DFT results

Q: What does GGA-PBE give for the (010) surface of C54 TiSi2 [Fddd] (10.2 Å film)?
A: The average DOS within approximately ±0.2 eV of the Fermi level is 0.524 states/eV per atom.